- Al2AsSb (P3m1), neutral Al vacancy (next to 1 As and 3 Sb), 36-atom cell, from the pure elements: r²SCAN+rVV10 (remark: doubtful: it includes the strain energy of another functional's geometry) defect formation energy 2.50 eV
- SiGe (Cm, #8), neutral Ge vacancy (V_Ge) (site 5 of 6), 36-atom cell, Ge-rich: GGA-PBEsol (remark: doubtful: it includes the strain energy of another functional's geometry) defect formation energy 3.59 eV
- Ti2AlC MAX phase (P63/mmc, #194), neutral Al vacancy (V_Al), 32-atom cell, from the pure elements: AM05 (remark: doubtful: it includes the strain energy of another functional's geometry) defect formation energy 3.10 eV
- TlInN2 (P3m1), neutral Tl-on-In antisite (site 2 of 2), 32-atom cell, from the pure elements: PBE+D3(BJ) (remark: doubtful: it includes the strain energy of another functional's geometry) defect formation energy 1.73 eV